Computed values

Calculations on Mn3NP (space group Cmcm) (no spin) with r²SCAN+rVV10 yield an average DOS within approximately ±0.4 eV of the Fermi level of 1.239 states/eV per atom and a total energy relative to the ferromagnetically initialized calculation of 613.5 meV per Mn atom.
With PBEsol, we obtain for SrHOBr (space group No. 186) an elastic constant C13 of 20.40 GPa, an elastic constant C33 of 62.77 GPa, an elastic constant C44 of 9.90 GPa, a ν_VRH of 0.326, a longitudinal sound speed in the polycrystalline material of 3.803 km s⁻¹ and a polycrystalline transverse sound velocity of 1.933 km s⁻¹.
With MACE-MPA-0 (machine-learned potential), we obtain for In8N3As4Sb (space group No. 156) a softest optical mode frequency at q = 0 (negative if unstable) of 17.87 1/cm.
With PBEsol, we obtain for ordered Mg0.5Zn0.5O (space group No. 12) (external pressure of 4 GPa) an average volume per atom of 9.3 A^3/atom.
Calculations on AgCrTe2 (space group Cm) with r2SCAN (remark: not the ground state) yield a formation energy per atom of -0.29 eV/atom.
With B1WC, we obtain for BeCd5Se6 (space group P3m1) a calculated direct gap E_g,dir of 1.563 eV.
With PET-OMat-S+D3(BJ) (machine-learned potential), we obtain for ordered Sc2S1.5Te1.5 (space group No. 8) a formation energy per atom of -1.54 eV/atom.
With rVV10, we obtain for ordered MoReS1.5Te2.5 (space group No. 156) an average DOS within approximately ±0.4 eV of the Fermi level of 0.494 states/eV per atom, a degree of spin polarisation around E_F of 4.56 % and a largest local spin magnetic moment μ_spin of 0.235 Bohr magnetons.